First-principles data

Formula, Space group, Case, Functional, Remark, Result
Ag1 F6 Rh1, R3̄, -, vdW-DF2, -, density of states N(E) averaged over approximately EF ± 0.4 eV 0.665 states/eV per atom; DOS spin polarization near EF -45.43 %; largest single-site spin moment (m_max) 0.860 Bohr magnetons
Sc2Pt9Bi, P4/mmm, "Co substituting for Pt (site 3 of 4), 1 in 18", PBEsol, -, density of states N(E) averaged over approximately EF ± 0.4 eV 0.547 states/eV per atom; DOS spin polarization near EF -16.20 %; total magnetization of the cell 2.008 Bohr magnetons; largest single-site spin moment (m_max) 1.518 Bohr magnetons
MnP-type WP, Pnma, "Zr substituting for W, 1 in 16", r²SCAN, -, density of states N(E) averaged over approximately EF ± 0.4 eV 0.442 states/eV per atom
O5 Ru1 W1, Amm2, -, PBEsol, -, density of states N(E) averaged over approximately EF ± 0.4 eV 0.260 states/eV per atom
Ge4 Mo1 Ta1 Ti4 Zr2, I4mm, -, HSE06, -, density of states N(E) averaged over approximately EF ± 0.4 eV 0.553 states/eV per atom; enthalpy of mixing ΔH_mix from the P4mm end members ZrTi₂TaGe₂ and ZrTi₂MoGe₂ 7.692 meV/atom
As1 Fr3, P6₃/mmc, -, TASK, -, density of states N(E) averaged over approximately EF ± 0.4 eV 0.040 states/eV per atom
As2 La4 Se1 Si1, P2/m, "Sb_{Si} center, 1 in 4", HSE06, "doubtful: the average over energy may be far from the value at the Fermi level itself, and can even change the other way", density of states N(E) averaged over approximately EF ± 0.4 eV 0.158 states/eV per atom
Al4 Ca2 Cu1 Pd1, Amm2, "neutral V_{Ca} center (next to 10 Al and 3 Pd), 32-atom cell", PBEsol, -, density of states N(E) averaged over approximately EF ± 0.4 eV 0.414 states/eV per atom
InGa4AlN3As3, P3, -, PBEsol, -, density of states N(E) averaged over approximately EF ± 0.4 eV 0.164 states/eV per atom; enthalpy of mixing ΔH_mix from the P31m end members Ga₅AlN₃As₃ and In₅AlN₃As₃ -70.78 meV/atom
O12 W4 Zr1, I4/mmm, -, r²SCAN, -, density of states N(E) averaged over approximately EF ± 0.4 eV 0.261 states/eV per atom
Ca3 S8 Sc3 Zn1, R3̄m, "neutral Sᵢ center, 60-atom cell", PBEsol, -, density of states N(E) averaged over approximately EF ± 0.4 eV 0.240 states/eV per atom
Al8 Co1 Zr2, P4/mmm, -, PBEsol, -, density of states N(E) averaged over approximately EF ± 0.4 eV 0.366 states/eV per atom
MgAuSb, I-4m2, "neutral Au vacancy, under -2% of biaxial strain in the (001) plane, 24-atom cell", r2SCAN+D3(BJ), -, density of states N(E) averaged over approximately EF ± 0.4 eV 0.127 states/eV per atom
Al3 Co3 Si1, R3̄m, "neutral Siᵢ center, 28-atom cell", r²SCAN, -, density of states N(E) averaged over approximately EF ± 0.4 eV 0.371 states/eV per atom; DOS spin polarization near EF 6.70 %; largest single-site spin moment (m_max) 0.699 Bohr magnetons
Ru2IrCuAl4, P4/mmm, "neutral Ir vacancy, 32-atom cell", LDA, -, density of states N(E) averaged over approximately EF ± 0.4 eV 0.316 states/eV per atom
Ga1 In3 Se4, Pm3̄m, -, rSCAN, -, density of states N(E) averaged over approximately EF ± 0.4 eV 0.377 states/eV per atom